Compound & Space group & System & Theory & Remark & Average electron effective mass [m0] \\
\hline
CaSnCl₄ & C2/m, monoclinic & - & hybrid DFT (HSE06) & - & 0.82 \\
BaCaNH & P6₃mc, hexagonal & under uniaxial strain of +2.4% in the [0001] direction & DFT (r2SCAN) & doubtful: two programs disagree under PBEsol & 2.71 \\
C₁₂H₆N₂O₂S₂ & P2₁/c, monoclinic & at 6 GPa & TASK & - & 1.69 \\
MnSbS2Br & C2/m & -1% biaxial strain in the (001) plane & DFT (PBEsol) & doubtful: the gap is so narrow that the bands may be inverted & 0.89 \\
SrAg₂C₂O₆ & P3̄, trigonal & - & r2SCAN+rVV10 & - & 0.65 \\
chalcopyrite CuAlSe₂ & - & +3% (100) biaxial strain & DFT (PBEsol) & - & 0.10 \\
HgZn₄SeTe₄ & Cm, monoclinic & at 4.5 GPa & DFT (r2SCAN) & - & 0.11 \\
Pb2ZrTiO6 & P4/mmm & - & DFT (PBEsol) & doubtful & 0.75 \\